Calculated properties

binding of Cl⁻ to [RhCl3(H2O)3] in water to give [RhCl4(H2O)2]⁻ and H2O; DLPNO-CCSD(T)/CBS//B3LYP-D4 plus ωB97M-V/SMD solvation with no outer waters (remark: the same calculation in ωB97M-V/SMD missed its lab check; the method's mean absolute error on like measurements is 9.5 log units); log10 of the complex formation constant at 25 °C 9.5
[Pd(CH3N5)(OH)(H2O)2]⁺(aq) + CH2N5⁻(aq) ⇌ [Pd(CH2N5)(CH3N5)(OH)(H2O)](aq) + H2O, ligand, in any protonation state: 5-aminotetrazolate; LC-ωPBE-D3(BJ)/SMD//B3LYP-D4 with no outer waters (remark: the same calculation in ωB97M-V/SMD missed its lab check; the method's mean absolute error on like measurements is 10.4 log units); log10 of the complex formation constant at 25 °C 12.8
reaction [Al(C6H4O2)2(H2O)2]⁻(aq) + C6H4O2²⁻(aq) ⇌ [Al(C6H4O2)3]³⁻(aq) + 2 H2O, ligand, in any protonation state: catecholate; ωB97M-V/SMD//B3LYP-D4 with 12 explicit outer waters (remark: this method missed its lab check; the method's mean absolute error on like measurements is 2.5 log units); log10 of the complex formation constant at 25 °C 12.7; Δ_rG⦵(25 °C) -72.2 kJ mol⁻¹
complexation equilibrium [Cu(C2H4NO2)(H2O)4]⁺ + C2H4NO2⁻ ⇄ [Cu(C2H4NO2)2(H2O)2] + 2 H2O in water, ligand, in any protonation state: glycinate; r2SCAN-D4/SMD//B3LYP-D4 with 12 explicit outer waters (remark: the same calculation in ωB97M-V/SMD missed its lab check; the method's mean absolute error on like measurements is 2.9 log units); log10 of the complex formation constant at 25 °C 8.4
reaction of [Zn(H2O)6]²⁺ with C7H4O3²⁻ in water to give [Zn(C7H4O3)(H2O)4] and 2 H2O, ligand, in any protonation state: salicylate; PBE0-D3(BJ)/SMD//B3LYP-D4 with no outer waters (remark: the same calculation in ωB97M-V/SMD missed its lab check; the method's mean absolute error on like measurements is 10.0 log units); log10 of the complex formation constant at 25 °C 18.4
aqueous-phase ligand substitution [Y(C2H4NO2)(H2O)6]²⁺ + C2H4NO2⁻ → [Y(C2H4NO2)2(H2O)4]⁺ + 2 H2O, ligand, in any protonation state: glycinate; r2SCAN-D4/SMD//B3LYP-D4 with 12 explicit outer waters (remark: the same calculation in ωB97M-V/SMD missed its lab check; the method's mean absolute error on like measurements is 2.9 log units); log10 of the complex formation constant at 25 °C 3.6
equilibrium between [Sc(H2O)7]³⁺ + C6H5O7³⁻ and [Sc(C6H5O7)(H2O)4] + 3 H2O in water, ligand, in any protonation state: citrate; PBE0-D3(BJ)/SMD//B3LYP-D4 with 12 explicit outer waters (remark: the same calculation in ωB97M-V/SMD missed its lab check; the method's mean absolute error on like measurements is 3.3 log units); log10 of the complex formation constant at 25 °C 20.7
complexation equilibrium [Fe(NO3)(H2O)5]⁺ + NO3⁻ ⇄ [Fe(NO3)2(H2O)3] + 2 H2O in water, ligand, in any protonation state: nitrate; PBE0-D3(BJ)/SMD//B3LYP-D4 with 12 explicit outer waters (remark: the same calculation in ωB97M-V/SMD missed its lab check; the method's mean absolute error on like measurements is 3.3 log units); log10 of the complex formation constant at 25 °C 3.5
the aqueous equilibrium [Ce(H2O)9]⁴⁺ + C10H12N2O8⁴⁻ ⇌ [Ce(C10H12N2O8)(H2O)2] + 7 H2O, ligand, in any protonation state: ethylenediaminetetraacetate; ωB97M-V/SMD//B3LYP-D4 with 12 explicit outer waters (remark: this method missed its lab check; the method's mean absolute error on like measurements is 2.5 log units); log10 of the complex formation constant at 25 °C 46.0; Δ_rG⦵(25 °C) -262.6 kJ mol⁻¹
ligand substitution [Cd(C2H8N2)(H2O)4]²⁺ + C2H8N2 ⇄ [Cd(C2H8N2)2(H2O)2]²⁺ + 2 H2O in aqueous medium, ligand, in any protonation state: ethylenediamine; ωB97M-V/SMD//B3LYP-D4 with no outer waters (remark: this method missed its lab check; the method's mean absolute error on like measurements is 9.3 log units); log10 of the complex formation constant at 25 °C 9.7; Δ_rG⦵(25 °C) -55.3 kJ mol⁻¹
the aqueous equilibrium [Bi(C2H3O2)(H2O)6]²⁺ + C2H3O2⁻ ⇌ [Bi(C2H3O2)2(H2O)5]⁺ + H2O, ligand, in any protonation state: acetate; PBE0-D3(BJ)/SMD//B3LYP-D4 with no outer waters (remark: the same calculation in ωB97M-V/SMD missed its lab check; the method's mean absolute error on like measurements is 10.0 log units); log10 of the complex formation constant at 25 °C 8.2
aqueous complex formation ([Co(H2O)6]^2+ + C7H5O2^- = [Co(C7H5O2)(H2O)5]^+ + H2O), ligand, in any protonation state: benzoate; r2SCAN-D4/SMD//B3LYP-D4 with 12 explicit outer waters (remark: the same calculation in ωB97M-V/SMD missed its lab check; the method's mean absolute error on like measurements is 2.9 log units); log10 of the complex formation constant at 25 °C 5.3
the aqueous equilibrium [Ce(H2O)8]³⁺ + C3H5O3⁻ ⇌ [Ce(C3H5O3)(H2O)7]²⁺ + H2O, ligand, in any protonation state: L-lactate; PBE0-D3(BJ)/SMD//B3LYP-D4 with no outer waters (remark: the same calculation in ωB97M-V/SMD missed its lab check; the method's mean absolute error on like measurements is 10.0 log units); log10 of the complex formation constant at 25 °C 6.1
the aqueous equilibrium [VO(H2O)5]²⁺ + C2H6O7P2²⁻ ⇌ [VO(C2H6O7P2)(H2O)3] + 2 H2O, ligand, in any protonation state: 1-hydroxyethane-1,1-diphosphonate; ωB97M-V/SMD//B3LYP-D4 with 12 explicit outer waters (remark: this method missed its lab check; the method's mean absolute error on like measurements is 2.5 log units; a structure keeps a stray imaginary mode); log10 of the complex formation constant at 25 °C 8.4; Δ_rG⦵(25 °C) -47.7 kJ mol⁻¹
conversion of [Cu(C2H3O2)2(H2O)3] to [Cu(C2H3O2)3(H2O)2]⁻ in water by uptake of one C2H3O2⁻ anion and loss of H2O, ligand, in any protonation state: acetate; ωB97M-V/SMD//B3LYP-D4 with no outer waters (remark: this method missed its lab check; the method's mean absolute error on like measurements is 9.3 log units); log10 of the complex formation constant at 25 °C 4.0; Δ_rG⦵(25 °C) -23.0 kJ mol⁻¹
aqueous complexation reaction [Co(H2O)6]³⁺ + C5H7O2⁻ = [Co(C5H7O2)(H2O)4]²⁺ + 2 H2O, ligand, in any protonation state: acetylacetonate; ωB97M-V/SMD//B3LYP-D4 with 12 explicit outer waters (remark: this method missed its lab check; the method's mean absolute error on like measurements is 2.5 log units); log10 of the complex formation constant at 25 °C 18.3; Δ_rG⦵(25 °C) -104.3 kJ mol⁻¹
aqueous equilibrium [Ce(H2O)9]⁴⁺ + SO4²⁻ ⇌ [Ce(SO4)(H2O)7]²⁺ + 2 H2O, ligand, in any protonation state: sulfate; r2SCAN-D4/SMD//B3LYP-D4 with no outer waters (remark: the same calculation in ωB97M-V/SMD missed its lab check; the method's mean absolute error on like measurements is 10.1 log units); log10 of the complex formation constant at 25 °C 23.9
reaction of [Ce(C3H3O4)(OH)(H2O)6]²⁺ with C3H2O4²⁻ in water to give [Ce(C3H2O4)2(H2O)4] and 3 H2O, ligand, in any protonation state: malonate; r2SCAN-D4/SMD//B3LYP-D4 with 12 explicit outer waters (remark: the same calculation in ωB97M-V/SMD missed its lab check; the method's mean absolute error on like measurements is 2.9 log units); log10 of the complex formation constant at 25 °C 12.8
formation of [Sn(C2H9N2)(OH)(H2O)3]²⁺ from [Sn(H2O)5]²⁺ and C2H8N2 in aqueous solution with release of H2O, ligand, in any protonation state: ethylenediamine; LC-ωPBE-D3(BJ)/SMD//B3LYP-D4 with no outer waters (remark: the same calculation in ωB97M-V/SMD missed its lab check; the method's mean absolute error on like measurements is 10.4 log units); log10 of the complex formation constant at 25 °C 13.5
complexation equilibrium [Pd(C2H4NO2)(H2O)2]⁺ + C2H4NO2⁻ ⇄ [Pd(C2H4NO2)2] + 2 H2O in water, ligand, in any protonation state: glycinate; r2SCAN-D4/SMD//B3LYP-D4 with 12 explicit outer waters (remark: the same calculation in ωB97M-V/SMD missed its lab check; the method's mean absolute error on like measurements is 2.9 log units); log10 of the complex formation constant at 25 °C 11.7
equilibrium [Ca(H2O)8]²⁺ + C2H4O7P2⁴⁻ ⇌ [Ca(C2H4O7P2)(H2O)5]²⁻ + 3 H2O in aqueous solution, ligand, in any protonation state: 1-hydroxyethane-1,1-diphosphonate; PBE0-D3(BJ)/SMD//B3LYP-D4 with 12 explicit outer waters (remark: the same calculation in ωB97M-V/SMD missed its lab check; the method's mean absolute error on like measurements is 3.3 log units); log10 of the complex formation constant at 25 °C 13.5
solution equilibrium [Ir(H2O)6]^3+ + C2H8N2 <=> [Ir(C2H8N2)(H2O)4]^3+ + 2 H2O with water as the solvent, ligand, in any protonation state: ethylenediamine; LC-ωPBE-D3(BJ)/SMD//B3LYP-D4 with no outer waters (remark: the same calculation in ωB97M-V/SMD missed its lab check; the method's mean absolute error on like measurements is 10.4 log units); log10 of the complex formation constant at 25 °C 36.9
reaction [GaBr(H2O)5]²⁺(aq) + Br⁻(aq) ⇌ [GaBr2(H2O)4]⁺(aq) + H2O; r2SCAN-D4/SMD//B3LYP-D4 with no outer waters (remark: the same calculation in ωB97M-V/SMD missed its lab check; the method's mean absolute error on like measurements is 10.1 log units); log10 of the complex formation constant at 25 °C 7.2
reaction [Fe(C6H4O2)2(H2O)2]⁻(aq) + C6H4O2²⁻(aq) ⇌ [Fe(C6H4O2)3]³⁻(aq) + 2 H2O, ligand, in any protonation state: catecholate; PBE0-D3(BJ)/SMD//B3LYP-D4 with no outer waters (remark: the same calculation in ωB97M-V/SMD missed its lab check; the method's mean absolute error on like measurements is 10.0 log units); log10 of the complex formation constant at 25 °C 19.1